First-principles data

* In$_2$SbP (#115): GGA-PBE mixing enthalpy with respect to F$\bar{4}$3m InSb and F$\bar{4}$3m InP 51.02 meV/atom